CoGa2 [Cmcm], (001)-oriented surface, thickness t = 22.4 Å by r2SCAN+rVV10 → surface energy γ 1.78 J/m^2
Mg6Sc6Zr2Ti [Fmmm] by r2SCAN → heat of formation -0.04 eV atom⁻¹
Pt5Ni [Cmmm], (010)-oriented surface, thickness t = 11.6 Å by PBEsol → surface energy γ 2.12 J/m^2
Li2Cd2Ti [P4/m] by r2SCAN → near-Fermi-level density of states (DOS, window half-width ≈ 0.4 eV) 0.482 states/eV per atom, spin polarization near the Fermi level 31.23 %, maximum atom-resolved spin moment 1.443 μ_B